DFT results

When Cu3Ni2 (Immm) is calculated with PBE, the magnetic moment is 0.1 μB per atom.